[r2SCAN] Sr3Cu2In3 (C2/m): ρλ figure of merit along the worst transport axis = 39.2 ×10⁻¹⁶ Ω m²
[r2SCAN] TaTiCa2N4 (No. 10): Ca-3d N(E_F) per eV per Ca atom = 0.15, Ti-3d N(E_F) per eV per Ti atom = 0.70, Ta-5d N(E_F) per eV per Ta atom = 0.45, N-2p N(E_F) per eV per N atom = 0.080
[r2SCAN+rVV10] ZrLa3O (No. 221): 2p-projected electron count per O site in the occupied bands = 4.7, DOS-weighted average of E − E_F over occupied O 2p states = -4.95 eV
[r2SCAN] Sc8GeTe4Se3 (No. 166): cell volume per atom = 23 Å^3/atom
[HSE06] NiRa2F6 (No. 139): maximum magnitude of the atomic-sphere moment μ(Ni) = 1.73 μB
[r2SCAN shifted to the HSE06 gap] Cs3BeF5 (I4/mcm): n(0) = 1.50, ε_∞ = 2.26, RI at 589 nm = 1.51, birefringence in the long-wavelength limit = 0.000, birefringence at 589 nm = 0.000, Abbe number = 87
[r2SCAN] Al4Pd2CaBa (No. 38): real part ε_1 of the complex permittivity for 633 nm light = -3.6, imaginary permittivity ε″ at 633 nm = 9.8
[r2SCAN+rVV10] C10H10CdCl4N2 (No. 15): single-crystal elastic constant C11 = 40.1 GPa, single-crystal elastic constant C12 = 16.3 GPa, single-crystal elastic constant C13 = 31.9 GPa, single-crystal elastic constant C22 = 53.1 GPa, single-crystal elastic constant C23 = 16.4 GPa, single-crystal elastic constant C33 = 47.1 GPa
[r2SCAN] Fe3MnHf2 (No. 166): computed energy gap including spin-orbit interaction = 0.00 eV
[r2SCAN+rVV10] C7H13N5 (No. 2): effective mass of electrons at an angle of 7° to the crystallographic a axis = 4.1 m₀, electron m* at 17° relative to [111] = 14 m₀, electron m* at 15° relative to [01−1] = 26 m₀
[r2SCAN] Al2PtPdSc2Li2 (No. 115): interband ε_2 at 3 eV = 11, interband ε_2 at 5 eV = 7.4
[r2SCAN+rVV10] ZrTeS (No. 12): Zr-4d N(E_F) per eV per Zr atom = 0.093, Te-5s N(E_F) per eV per Te atom = 0.001, Te-5p N(E_F) per eV per Te atom = 0.015, S-3p N(E_F) per eV per S atom = 0.014
[r2SCAN] IrAlSr2O6 (No. 225): free-carrier plasma energy without interband screening = 2.14 eV, lowest plasmon energy = 1.49 eV, width Δ(ħω) of the transparency band above the plasmon = 0.75 eV, percentage of solar radiation absorbed by an opaque slab = 66 %, luminous transmittance of a 10 nm thick film = 86 %, interband ε_2 averaged over 800–2500 nm = 7.0
[r2SCAN shifted to the HSE06 gap] AgScGeS3 (Cmcm): n(0) = 3.08, ε_∞ = 9.50, RI at 589 nm = 3.78, birefringence in the long-wavelength limit = 0.160, birefringence at 589 nm = 0.493, photon energy hν at the 1 per micron onset of direct absorption = 1.85 eV
[r2SCAN] Ba3Lu4O9 (R32): average QTAIM charge of Ba = 1.53 e, average QTAIM charge of Lu = 2.13 e, average QTAIM charge of O = -1.46 e
[r2SCAN] Sn2Ag2La (No. 129): interband ε_2 at 3 eV = 13, interband ε_2 at 5 eV = 6.1
[r2SCAN] Al3MnLa2 (No. 194): unsigned quadrupole coupling constant (QCC) of Mn = 6.31 MHz, highest-frequency Mn NQR line = 1.86 MHz, aluminum electric field gradient (V_zz) = 1.59 ×10²¹ V/m², quadrupole asymmetry parameter for aluminum = 0.99, unsigned quadrupole coupling constant (QCC) of Al = 5.65 MHz, highest-frequency Al NQR line = 1.50 MHz
[r2SCAN] WNbB3 (No. 63): average volume of niobium atoms by Bader partitioning = 11.1 Å^3, average volume of tungsten atoms by Bader partitioning = 13.1 Å^3, average volume of boron atoms by Bader partitioning = 8.1 Å^3
[r2SCAN] Pt5RhV2 (No. 38): saturation magnetization = 0.13 T, DOS spin polarization at E_F = 59 %
[HSE06] RuCuBaO5 (No. 2): computed minimum direct band gap = 0.98 eV
[r2SCAN] Rh12Mg2As7 (No. 174): computed electronic band gap = 0.0 eV
[r2SCAN+rVV10 shifted to the HSE06 gap] UPr2Sr3P6 (No. 12): n(0) = 3.37, ε_∞ = 11.4, RI at 589 nm = 3.78, birefringence in the long-wavelength limit = 0.255, birefringence at 589 nm = 1.451, photon energy hν at the 1 per micron onset of direct absorption = 1.27 eV
[r2SCAN] YLaB12 (No. 123): average QTAIM charge of La = 1.75 e, average QTAIM charge of Y = 1.94 e, average QTAIM charge of B = -0.31 e
[r2SCAN] Sn4Co4ScGe2 (No. 121): saturation magnetization = 0.067 T, DOS spin polarization at E_F = 13 %
[r2SCAN] HoH3 (P-3c1): average volume of holmium atoms by Bader partitioning = 14.3 Å^3, average volume of hydrogen atoms by Bader partitioning = 7.6 Å^3
[r2SCAN] Al5Si (No. 65): N(E_F) = 0.36 per eV per atom
[r2SCAN] ZnRhCa4 (No. 15): ρλ figure of merit along the worst transport axis = 35.2 ×10⁻¹⁶ Ω m²
[r2SCAN] Sc3La2Si4 (No. 14): Drude plasma frequency = 1.84 eV, root-mean-square Fermi velocity = 1.86 ×10⁵ m/s, resistivity–mean free path product (ρλ) = 28.5 ×10⁻¹⁶ Ω m², minimum plasma energy ħω_p = 1.60 eV, largest principal value of ω_p = 2.01 eV, resistivity–mean free path product along the best axis = 23.8 ×10⁻¹⁶ Ω m²
[r2SCAN] YInGe2 (P4/mmm): volume-normalized absorption cross section of a small nanosphere in water (400–700 nm) = 13 μm²/μm³, volume-normalized absorption cross section of a small nanosphere in water (700–1350 nm) = 2.5 μm²/μm³
[r2SCAN] IrNi2Ba (No. 160): Ir magnetic moment = 0.26 μB
[r2SCAN] Al4Y (No. 74): free-carrier plasma energy without interband screening = 4.14 eV, minimum unscreened plasma energy over polarizations = 3.32 eV, lowest plasmon energy = 14.81 eV, negative of the ratio of the real to the imaginary part of the permittivity at 633 nm = 0.22, percentage of solar radiation absorbed by an opaque slab = 32 %, luminous transmittance of a 10 nm thick film = 12 %
[r2SCAN+U shifted to the HSE06 gap] MoSc3Na4O8 (No. 166): n(0) = 1.97, ε_∞ = 3.88, RI at 589 nm = 2.02, birefringence in the long-wavelength limit = 0.140, birefringence at 589 nm = 0.164, Abbe number = 23